Crystal & Space group & System & observed & Method & Calculated bandgap [eV] \\
\hline
(100)-oriented tetragonal hafnium(IV) oxide surface & P4$_{2}$/nmc, tetragonal & 8.8 Å thick film & bulk HfO2 (monoclinic, P21/c): band gap 5.7 eV & HSE06@PBE & 4.91 \\
Mg4ZnO5 & - & (100) film, about 9 Å thick ({211} on the underlying cubic axes), with Sn for the outermost Mg & - & HSE06@PBE & 2.29 \\
trigonal TiAsI & P3m1, trigonal & two-dimensional crystal, 2 layers thick & - & HSEsol & 0.67 \\
tetragonal AlScGaN$_{3}$ & I4mm, tetragonal & - & - & HSE03 & 1.72 \\
triclinic Si$_{3}$GeN$_{4}$O$_{2}$ & P1, triclinic & - & - & HSE03 & 5.39 \\
(11-20)-oriented rhombohedral In$_{4}$NP$_{3}$ surface & R3m, rhombohedral & 6.1 Å thick film & - & r2SCAN & 0.83 \\
hexagonal Be$_{2}$Mn & P6$_{3}$/mmc, hexagonal & - & - & PBE & 0.00 \\
MgZn$_{2}$O$_{3}$ & - & thin film exposing the (010) face, roughly 15 Å in thickness, corresponding to a {110} face of the cubic parent & - & HSE06 & 3.19 \\